## Mo2SSe2Te (R3m), neutral point defect S_{Te}, 24-atom supercell, referenced to the pure elements
vdW-DF3-opt2 results
remark: doubtful: it includes the strain energy of another functional's geometry
formation energy: -1.54 eV

## B8N3P4As (Pmm2), neutral point defect B_{As}, 64-atom supercell, referenced to the pure elements
PET-OMat-S (machine-learned potential) results
formation energy: -0.04 eV

## Co2YLa (Amm2), neutral point defect Co_{Y}, 28-atom supercell, referenced to the pure elements
DFT (PBEsol) results
formation energy: 2.32 eV

## Au3Pd12Sb (P4/mmm), neutral point defect Vac_{Au} (site 1 of 2), 32-atom supercell, referenced to the pure elements
r2SCAN meta-GGA results
formation energy: 1.69 eV